Calculated properties

At the LDA level, Cu$_{3}$MnTe$_{4}$ (P$\bar{4}$3m) shows a magnetic moment of 0.3 μ_B/atom.
According to r²SCAN+D3(BJ)-ATM, a neutral Mg monovacancy (V$_{Mg}$) (14-fold site) in Mg$_{3}$Pd$_{4}$Sb (R$\bar{3}$m) (32-atom simulation cell, with respect to the elemental phases) has a defect formation enthalpy ΔH$_{f}$ of 2.1 eV.
According to PET-OMAD-S (machine-learned potential), InAlTe3 (P21/c) has a volume of 33 A^3/atom.
At the r²SCAN+D3(BJ)-ATM level, AgBrH$_{3}$N(010) surface (P2$_{1}$/m) (11.8 Å slab) shows a surface energy of 0.2 J/m^2.
According to r²SCAN, Au$_{4}$In$_{5}$Sn$_{3}$ (I$\bar{4}$2m) has a density of states within about 0.4 eV of the Fermi energy of 0.314 states/eV per atom.
According to r²SCAN+D3(BJ), a sheet of In3GaTeSe3 (Pm) (2 layers) has a cleavage energy of 0.3 J/m^2.
According to GGA-PBEsol, B$_{3}$Nb$_{2}$V$_{2}$ (C2/m) has a θ$_{D}$ from elastic constants of 631.9 K.
According to GGA-PBEsol, a neutral P vacancy (site 1 of 2) in BaCdP2O7 (P-1) (44-atom cell, from the pure elements) has a defect formation enthalpy ΔH$_{f}$ of 10.4 eV.